DFT results

Q: What does r2SCAN with half a core hole give for an O atom (neighbours Ga at 1.85 Å (which has 5 O), Ga at 1.87 Å (5 O), Ga at 1.99 Å (5 O)) in amorphous In-Ga-Zn oxide (In:Ga:Zn = 1:4:1) (defect-free, quenched sample 5, 1 eV broadening, energy scale calibrated to ZnO's measured peak) (remark: not checked against measurements; a learned potential made the glass)?
A: The oxygen K-edge photoabsorption cross section at peak 1 of 3 is 1.03 Mb, the O K-edge absorption cross section at the 2nd of 3 peaks is 1.28 Mb and the oxygen K-edge X-ray absorption cross section at peak 3 of 3 is 1.01 Mb.

Q: What does r2SCAN with a full core hole give for an O atom (of a hydroxyl; neighbours In at 2.22 Å (which has 5 O), In at 2.30 Å (6 O), In at 2.38 Å (6 O); H at 0.980 Å; 0.98 Å from the defect) at interstitial H (charge +1; as a hydroxyl; nearest metals In at 2.4 Å, In at 2.6 Å, In at 2.7 Å, In at 2.9 Å and In at 3.0 Å) in In2O3 in the amorphous phase (1 eV broadening applied, energy calibrant: measured ZnO peak) (remark: not checked against measurements; a learned potential made the glass)?
A: The oxygen K-edge photoabsorption cross section at peak 1 of 2 is 1.11 Mb and the O K-edge absorption cross section at the 2nd of 2 peaks is 0.38 Mb.

Q: What does r2SCAN with half a core hole give for an O atom (neighbours Ga at 1.91 Å (which has 5 O), In at 2.07 Å (5 O), In at 2.12 Å (5 O); 2.42 Å from the defect) at an O vacancy (charge +2; the missing O was bonded to 3 In and 1 Zn; nearest metals In at 2.2 Å, In at 2.3 Å, In at 2.6 Å, Zn at 2.7 Å and Ga at 3.1 Å) in melt-quenched amorphous InGaZnO4 (quench rate 3 K/ps) (1 eV broadening applied, energy calibrant: measured ZnO peak) (remark: not checked against measurements; a learned potential made the glass)?
A: The oxygen K-edge photoabsorption cross section at peak 1 of 5 is 0.69 Mb, the O K-edge absorption cross section at the 2nd of 5 peaks is 0.84 Mb, the oxygen K-edge X-ray absorption cross section at peak 3 of 5 is 0.90 Mb, the O K-edge absorption cross section at the 4th of 5 peaks is 0.91 Mb and the O K-edge absorption cross section at the 5th of 5 peaks is 0.45 Mb.

Q: What does r2SCAN with half a core hole give for an O atom (neighbours Ga at 1.78 Å (which has 4 O), In at 2.05 Å (5 O), Zn at 2.10 Å (5 O)) in non-crystalline In–Ga–Zn oxide with [In]:[Ga]:[Zn] = 1:1:2 (non-defective cell, melt-quench realization 5, spectrum broadened by 1 eV, photon energies calibrated using the experimental ZnO peak) (remark: not checked against measurements; a learned potential made the glass)?
A: The oxygen K-edge photoabsorption cross section at peak 1 of 6 is 0.81 Mb, the O K-edge absorption cross section at the 2nd of 6 peaks is 0.82 Mb, the oxygen K-edge X-ray absorption cross section at peak 3 of 6 is 0.88 Mb, the O K-edge absorption cross section at the 4th of 6 peaks is 0.78 Mb, the O K-edge absorption cross section at the 5th of 6 peaks is 0.69 Mb and the O K-edge absorption cross section at the 6th of 6 peaks is 0.51 Mb.

Task: estimate the LAK with a full core hole on r2SCAN geometries result for an O atom (neighbours Ga at 1.90 Å (which has 4 O), Ga at 1.91 Å (4 O), Zn at 1.97 Å (4 O), Zn at 2.14 Å (5 O)) in amorphous Ga-Zn oxide (Ga:Zn = 2:1) (defect-free, quenched sample 6, 1 eV broadening, energy scale calibrated to ZnO's measured peak) (remark: not checked against measurements; a learned potential made the glass).
Answer: oxygen K-edge photoabsorption cross section at peak 1 of 2 1.36 Mb and O K-edge absorption cross section at the 2nd of 2 peaks 0.35 Mb

Task: estimate the LAK with a full core hole on r2SCAN geometries result for an O atom (neighbours Ga at 1.85 Å (which has 4 O), Ga at 1.86 Å (4 O), In at 2.18 Å (6 O)) in amorphous In-Ga oxide (In:Ga = 1:5) (defect-free, quenched sample 6, 1 eV broadening, energy scale calibrated to ZnO's measured peak) (remark: not checked against measurements; a learned potential made the glass).
Answer: oxygen K-edge photoabsorption cross section at peak 1 of 3 1.11 Mb, O K-edge absorption cross section at the 2nd of 3 peaks 0.97 Mb and oxygen K-edge X-ray absorption cross section at peak 3 of 3 0.35 Mb

Q: What does r2SCAN with a full core hole give for an O atom (of a hydroxyl; neighbours Ga at 1.95 Å (which has 5 O), Zn at 1.97 Å (4 O); H at 0.990 Å; 0.99 Å from the defect) at interstitial H (charge +1; as a hydroxyl; nearest metals Zn at 2.2 Å, Zn at 2.6 Å, Ga at 2.7 Å, Ga at 2.8 Å and In at 2.9 Å) in non-crystalline In–Ga–Zn oxide with [In]:[Ga]:[Zn] = 1:2:1 (1 eV broadening applied, energy calibrant: measured ZnO peak) (remark: not checked against measurements; a learned potential made the glass)?
A: The oxygen K-edge photoabsorption cross section at peak 1 of 2 is 1.10 Mb and the O K-edge absorption cross section at the 2nd of 2 peaks is 1.24 Mb.

Task: estimate the LAK with a full core hole on r2SCAN geometries result for an O atom (neighbours Zn at 1.90 Å (which has 4 O), Zn at 1.97 Å (4 O), In at 2.11 Å (6 O)) in non-crystalline In–Ga–Zn oxide with [In]:[Ga]:[Zn] = 1:3:6 (non-defective cell, melt-quench realization 8, spectrum broadened by 1 eV, photon energies calibrated using the experimental ZnO peak) (remark: not checked against measurements; a learned potential made the glass).
Answer: absorption cross-section at the only O K-edge peak 0.99 Mb